{"compound": "acetic acid adsorbed on bare RuO2(110)", "system": "coverage 0.85 per nm², reacted: split into C2H3O2 (on Ru) and H (on O), 1 O-H bond opened", "method": "r2SCAN+rVV10", "remark": "this method missed its lab check; the slab's magnetism is unchecked; the slab's magnetism is probably much exaggerated; other products may be lower", "reactive adsorption energy from the gas (negative if exothermic) [eV]": -2.93}
{"compound": "N_O in amorphous In-Zn oxide (In:Zn = 1:2)", "system": "at an O site originally bonded to Zn at 1.88 Å, Zn at 1.92 Å, Zn at 1.94 Å, Zn at 2.12 Å", "method": "HSE06", "remark": "a learned potential made the glass; not checked against measurements, and a related check on crystals missed; one site in one model", "transition level above valence band (+1/-1) [eV]": 1.59}
{"compound": "polar orthorhombic (Pca21) ZrO2 with Gd on 6.25% of the cation sites, Ce on 3.12% of the cation sites and compensating vacancies on 1.56% of the O sites", "system": "stress-free, one quasi-random Zr29Gd2CeO63 cell", "method": "r2SCAN+rVV10", "mean Born effective charge of Gd [e]": 4.08, "mean Born effective charge of Zr [e]": 5.36, "mean Born effective charge of Ce [e]": 5.31, "mean Born effective charge of O [e]": -2.68}
{"compound": "non-crystalline InGaZnO4 with 6.9 surface OH groups per square nanometer", "system": "bis(ethylcyclopentadienyl)ruthenium adsorbed on a full inhibitor layer of (dimethylamino)trimethylsilane (bound by SiMe3(NMe2) + H* → SiC3H9* + C2H7N; 3.4 per nm²), 1.16 nm² cell, gas at 10 Pa", "method": "transition-state theory on optB88-vdW//r2SCAN+rVV10", "remark": "not checked against measurements; crowded by its periodic images; one patch of a glass that a learned potential made; the slab has a lower form; with estimated vibrations", "log10 of the equilibrium fractional coverage by the intact molecule, ignoring reactions (250 °C)": -5.8}
{"compound": "dehydrated amorphous SiO2 with strained, exposed Si sites and 1.4 free OH/nm²", "system": "Si atom (bonded to 2 N and 2 C) of intact adsorbed SiMe2(NMe2)2, coverage 0.69 per nm²", "method": "HSE06 ΔSCF on r2SCAN+rVV10 geometries", "remark": "its lab check passed, but had no case like this; one small patch, and a learned potential made the glass; the surface is metastable, as it has a lower form", "core-level Si 2p3/2 binding energy (from the vacuum level of the adsorbate-free surface, calibrated to one measured line) [eV]": 107.49, "core-level Si 2p3/2 binding-energy shift (relative to the substrate's own line) [eV]": -1.36}
{"compound": "hafnium(IV) silicate", "space_group": "I41/amd, #141", "system": "oxygen divacancy (V_{O}–V_{O}), charge -3, spin 1/2, about C1 symmetry, nucleus: O with 1 Si at 1.71 Å and 2 Hf at 2.08 to 2.17 Å, 3.76 Å from the atom with the most spin", "method": "HSE06", "principal ¹⁷O hyperfine value (smallest in size) [MHz]": -19.8, "principal ¹⁷O hyperfine value (middle in size) [MHz]": -20.1, "principal ¹⁷O hyperfine value (largest in size) [MHz]": -27.8, "core-polarization part of the isotropic ¹⁷O hyperfine coupling [MHz]": 1.56}
{"compound": "Au + Pb system (two neutral atoms in free space)", "system": "lowest electronic state found, the interaction energy over the bare nuclei's repulsion", "method": "scalar-relativistic r2SCAN", "remark": "not checked against measurements", "screening function (1 Å apart)": 0.00431, "screening function (1.1 Å apart)": 0.00305}
{"compound": "aminosilane (CH3)3Si-N(CH3)2 on an otherwise adsorbate-free Ru(0001) facet", "system": "coverage 0.99 per nm², intact", "method": "r2SCAN+rVV10", "deformation energy of the surface [eV]": 0.12, "deformation energy of the adsorbate [eV]": 0.30, "interaction energy of the deformed adsorbate and surface [eV]": -1.86, "nonlocal dispersion term of the adsorption energy [eV]": -0.79}
{"compound": "organosilicate glass (SiCOH) with CH2 as a quarter of its bridges (modelled as Si32C16O48H32)", "system": "reaction Si-O + HF → Si-F + H-O of one molecule with one Si-O bond, at one 1.62 Å bond picked for a low product, with the attacked Si bonded to 4 O, and the leaving O to 2 Si at an angle of 162° to the bond", "method": "r2SCAN on r2SCAN+rVV10 geometries", "remark": "barely checked against measurements; the glass is a bond-switching model; probably about 0.2 eV too low, to judge by coupled cluster on molecules", "transition-state energy (relative to the free gas and the empty glass) [eV]": 0.76, "activation barrier (from the molecule's lowest state beside the bond) [eV]": 1.04}
{"compound": "wet-etch reaction in which aqueous F⁻ breaks the Si-Si bond of silicon modeled as a Si(OH)2F-SiH3 cluster", "system": "3 further explicit waters, etchant at 1 mol/L, associative path", "method": "PBE0-D3(BJ)/SMD//B3LYP-D4", "remark": "this method missed its lab check", "Gibbs energy barrier at 25 °C (largest rise from the reactants or any minimum reached first) [kJ/mol]": 54.3, "log10 of the Eyring rate per bond in s⁻¹ (25 °C, 1 mol/L of etchant)": 3.3}
{"compound": "gas-phase bond fission of C2HF5 yielding CF3CHF + F", "system": "parent molecule: pentafluoroethane", "method": "r2SCAN-D4//ωB97X-D3(BJ)", "remark": "not checked against measurements", "bond dissociation energy at 0 K [eV]": 4.87}
{"compound": "gaseous Ru(O)H2⁺", "system": "quartet, rearranged, cation of: dihydridooxoruthenium", "method": "ωB97X-D3(BJ)", "Hirshfeld charge on the Ru atom [e]": 0.96, "Hirshfeld charge on the O atom [e]": -0.22, "least positive Hirshfeld charge on one H atom [e]": 0.01, "most positive Hirshfeld charge on one H atom [e]": 0.25, "Hirshfeld spin population on the Ru atom": 2.61, "Hirshfeld spin population on the O atom": 0.37}